With HSE06, we obtain for the (111) surface of VPd3 (space group Pm-3m) (11.1 Å film) (remark: doubtful: it includes the strain energy of another functional's geometry) a surface energy of 1.24 J/m2.
With r2SCAN, we obtain for CoScC2 (space group No. 129) an energy of formation of -0.42 eV/atom.
Calculations on a (001) slab of B1 InSe (14.5 Å thick layer) with HSE12s (remark: doubtful: it includes the strain energy of another functional's geometry) yield a surface energy of 0.22 J/m2.
With HSE06, we obtain for TaV2 (space group P63/mmc) a density of states within about 0.4 eV of the Fermi level of 0.666 states/eV per atom.
With PBEsol+DMFT, we obtain for the point defect Fe_{V} in 1T-VS2 (11.1% Fe doping) a largest lasting moment of a d shell in the paramagnet of 0.624 μB and a largest instantaneous moment of a d shell of 1.860 μB.
With r2SCAN+SOC, we obtain for Hf-site vanadium in Ag3HfS4 (space group No. 215) (1 out of 4) (remark: doubtful: it includes the strain energy of another functional's geometry) a substitution energy of 0.80 eV.
With r2SCAN+D3(BJ)-ATM, we obtain for the neutral point defect V_{Zn} in Zn2Cu2Mg3P4 (space group No. 164) (supercell of 33 atoms) a density of states within about 0.4 eV of the Fermi level of 0.195 states/eV per atom.
With MACE-MPA-0 (machine-learned potential), we obtain for the point defect Ti_{Y} in HfY2P3 (space group No. 164) (1 out of 8) a substitution energy of 1.63 eV.
With r2SCAN, we obtain for RuTa8 (space group No. 139) a lattice constant a of 9.834 Å, a lattice constant c of 3.245 Å, a density of 16.39 g/cm³, a mean distance to the nearest neighbour of 2.806 Å and a shortest distance between two atoms of 2.787 Å.
Calculations on a (010) slab of Al3Zn (space group No. 12) (4.2 Å thick layer) with HSE06 yield a work function of 4.33 eV.
With MS1, we obtain for the neutral point defect H_{i} in In8Mg4Ba (space group No. 12) (26-atom cell, chemical potentials of the pure elements) (remark: doubtful: it includes the strain energy of another functional's geometry) a defect formation energy of 0.24 eV.
Calculations on the (001) surface of CuSbTe (space group Pnma) (9.0 Å film) with PBEsol yield a surface energy of 0.84 J/m2.
Calculations on NiCo (space group No. 59) with r2SCAN yield a lattice constant a of 4.010 Å, a lattice constant b of 7.487 Å and a lattice constant c of 4.233 Å.
With HSE06, we obtain for the (111) surface of Ba6Sr2Pd (space group Fm-3m) (21.6 Å film) (remark: doubtful: it includes the strain energy of another functional's geometry) a surface energy of 0.27 J/m2.
With LDA, we obtain for the neutral point defect V_{Zn} (next to 1 As, 1 Br and 2 I) in Zn3AsBr2I (space group No. 6) (28-atom cell, chemical potentials of the pure elements) a defect formation energy of 1.45 eV.
Calculations on the (110) surface of RhCoAl2 (space group Fm-3m) (12.3 Å film) with WC (remark: doubtful: it includes the strain energy of another functional's geometry) yield a surface energy of 2.13 J/m2.